First-principles data

tetragonal Ta2WRu2 in No. 107 | PET-OMat-S (machine-learned potential) (remark: doubtful: the cell is unstable against strain in DFT) | Hill-averaged shear modulus G_H 56.29 GPa | Young's modulus (Voigt–Reuss–Hill average) 156.5 GPa | stiffness matrix element C11 280.6 GPa | stiffness matrix element C12 242.2 GPa | stiffness matrix element C13 186.2 GPa | stiffness matrix element C33 347.2 GPa
cubic YScCuAg in No. 216, fixed YScAuAg cell | r2SCAN meta-GGA | density of electronic states g(E) within roughly 0.2 eV on either side of the Fermi level 0.644 states/eV per atom | mean carrier speed at the Fermi energy 4.957 10⁵ m/s | polarization-averaged intraband plasma energy 4.747 eV | direction-averaged ρλ 12.07 10⁻¹⁶ Ω m²
rhombohedral KRhTe2 in No. 166 | WC | calculated direct band gap 0.701 eV
rhombohedral Ge5Si3 in No. 160, +1.2% [11-20] uniaxial strain | HSEsol | calculated band gap E_g 0.86 eV
orthorhombic Ta2Ni in No. 69 | r2SCAN meta-GGA | density of electronic states g(E) within roughly 0.2 eV on either side of the Fermi level 0.871 states/eV per atom | mean carrier speed at the Fermi energy 4.089 10⁵ m/s
tetragonal Hf2PtNiGe2 in No. 115 | PET-OMat-S (machine-learned potential) | formation energy from the elements -0.84 eV per atom
tetragonal ZnHg3Se4 in No. 121 | DFT (PBEsol) | average volume per atom 27.0 Å3/atom
rhombohedral Ni3AgAu2In6 in No. 148, (0001) biaxial strain, ε = +4.5% | optB86b-vdW | calculated band gap E_g 0.00 eV